Q: What does the study of a defect (r2SCAN, against HSE06's band edges) give for interstitial Be in In3AlO6 (R-3)?
A: The E$_f$(defect) at E$_F$ = (E$_V$ + E$_C$)/2 for the most favorable chemical potentials is 0.42 eV and the interstitial formation energy at mid-gap (elemental reference) is -2.60 eV.